According to DFT (PBEsol), the radium chromium sulfide RaCrS2 (No. 129) has a near-Fermi-level density of states (DOS, window half-width ≈ 0.2 eV) of 0.142 states/eV per atom, a near-EF spin polarization of 71.49 %, a Hill shear modulus of 29.81 GPa, a Hill Young's modulus EH of 76.02 GPa, an elastic stiffness c11 of 112.7 GPa and an elastic stiffness c12 of 53.90 GPa.
At the optB88-vdW level, MgY3Ir2RhZn2 (No. 38) shows a near-Fermi-level density of states (DOS, window half-width ≈ 0.2 eV) of 0.519 states/eV per atom.
At the DFT (PBEsol) level, the (100) facet of silver copper antimonide AgCuSb (No. 139) (4.2 Å slab) shows a near-Fermi-level density of states (DOS, window half-width ≈ 0.2 eV) of 0.349 states/eV per atom.
At the mBEEF level, the (010) facet of hafnium palladium silicide HfPdSi (No. 11) (7.8 Å slab) shows a near-Fermi-level density of states (DOS, window half-width ≈ 0.2 eV) of 0.503 states/eV per atom.
At the DFT (PBEsol) level, the (100) facet of Co-Pd compound CoPd3 (No. 139) (7.6 Å slab) shows a near-Fermi-level density of states (DOS, window half-width ≈ 0.2 eV) of 1.438 states/eV per atom, a near-EF spin polarization of -70.46 % and a largest local spin magnetic moment μ_spin of 2.201 Bohr magnetons.
According to DFT-LDA, the (10-10) facet of Ti-Co-Ga compound Ti3Co2Ga3 (No. 189) (5.7 Å slab) has a near-Fermi-level density of states (DOS, window half-width ≈ 0.2 eV) of 0.800 states/eV per atom.
At the SOGGA level, the (10-10) facet of Sc-Pt-Sn compound Sc3Pt2Sn3 (No. 189) (6.4 Å slab) shows a near-Fermi-level density of states (DOS, window half-width ≈ 0.2 eV) of 0.616 states/eV per atom.
According to HSE06 hybrid DFT, the (11-20) facet of magnesium yttrium platinum silicide MgYPt2Si2 (No. 164) (10.5 Å slab) has a near-Fermi-level density of states (DOS, window half-width ≈ 0.2 eV) of 0.383 states/eV per atom.
At the WC level, the (100) facet of Y-Pt-Ag compound YPtAg2 (No. 139) (8.0 Å slab) shows a near-Fermi-level density of states (DOS, window half-width ≈ 0.2 eV) of 0.531 states/eV per atom.
At the r2SCAN meta-GGA level, the (11-20) facet of Y3Sb2Se (No. 164) (4.2 Å slab) shows a near-Fermi-level density of states (DOS, window half-width ≈ 0.2 eV) of 0.533 states/eV per atom.
At the DFT (PBEsol) level, the (010) facet of Y-Rh-Pd compound Y6Rh5Pd (No. 65) (21.5 Å slab) shows a near-Fermi-level density of states (DOS, window half-width ≈ 0.2 eV) of 0.555 states/eV per atom.
According to DFT (PBEsol), the (100) surface of Fe2NiAs (I4/mmm) (5.2 Å film) has a near-Fermi-level density of states (DOS, window half-width ≈ 0.2 eV) of 0.907 states/eV per atom, a near-EF spin polarization of -37.66 % and a largest local spin magnetic moment μ_spin of 2.699 Bohr magnetons.
According to HSE06 hybrid DFT, the (100) surface of Nb8Au (I4/mmm) (9.7 Å film) has a near-Fermi-level density of states (DOS, window half-width ≈ 0.2 eV) of 0.912 states/eV per atom.
According to r2SCAN+rVV10+SOC, the (101) facet of Y-Sc-Rh compound Y5Sc4Rh4 (No. 87) (11.8 Å slab) has a near-Fermi-level density of states (DOS, window half-width ≈ 0.2 eV) of 0.816 states/eV per atom.
At the DFT (PBEsol) level, a (010)-cut slab of Ir-Co compound IrCo (~8 Å slab cut parallel to {0001} of the hexagonal parent structure, with Pt occupying the outermost Co sites) shows a near-Fermi-level density of states (DOS, window half-width ≈ 0.2 eV) of 1.262 states/eV per atom, a near-EF spin polarization of -1.98 % and a largest local spin magnetic moment μ_spin of 1.319 Bohr magnetons.
At the vdW-DF2 level, a (001)-cut slab of Cr-Co compound Cr3Co (≈8-Å-thick layer, film plane {110} in the underlying cubic frame, outermost Co exchanged for Cu) (remark: doubtful) shows a near-Fermi-level density of states (DOS, window half-width ≈ 0.2 eV) of 1.120 states/eV per atom, a near-EF spin polarization of 28.92 % and a largest local spin magnetic moment μ_spin of 1.789 Bohr magnetons.
At the DFT (PBEsol) level, the (100) facet of Hf-Zr-Nb-Sn compound HfZrNb2Sn2 (No. 107) (6.0 Å slab) shows a near-Fermi-level density of states (DOS, window half-width ≈ 0.2 eV) of 1.299 states/eV per atom.
According to SOGGA, the (10-10) surface of SrZn2 (P63/mmc) (5.0 Å film) (remark: doubtful) has a near-Fermi-level density of states (DOS, window half-width ≈ 0.2 eV) of 0.527 states/eV per atom.
According to WC, the (100) facet of yttrium iron chromium silicide YFeCrSi2 (No. 119) (5.8 Å slab) has a near-Fermi-level density of states (DOS, window half-width ≈ 0.2 eV) of 0.661 states/eV per atom, a near-EF spin polarization of -15.74 % and a largest local spin magnetic moment μ_spin of 2.854 Bohr magnetons.
At the r2SCAN meta-GGA level, the (10-10) surface of Bi2AsTe (R-3m) (6.5 Å film) (remark: doubtful) shows a near-Fermi-level density of states (DOS, window half-width ≈ 0.2 eV) of 0.425 states/eV per atom.
At the DFT (PBEsol) level, the (100) facet of Au-In-Sn compound Au2InSn (No. 59) (6.4 Å slab) (remark: doubtful) shows a near-Fermi-level density of states (DOS, window half-width ≈ 0.2 eV) of 0.509 states/eV per atom.
According to r2SCAN meta-GGA, the Ti-Ni-Cu compound Ti2Ni3Cu3 (No. 155) has a near-Fermi-level density of states (DOS, window half-width ≈ 0.2 eV) of 0.473 states/eV per atom.
At the HSE06 hybrid DFT level, the (100) facet of Y-In-Sn compound Y2InSn2 (No. 127) (7.7 Å slab) (remark: doubtful) shows a near-Fermi-level density of states (DOS, window half-width ≈ 0.2 eV) of 0.370 states/eV per atom.
At the vdW-DF3-opt1 level, the (0001) facet of D024 TiPt3 (4.5 Å slab) shows a near-Fermi-level density of states (DOS, window half-width ≈ 0.2 eV) of 1.196 states/eV per atom.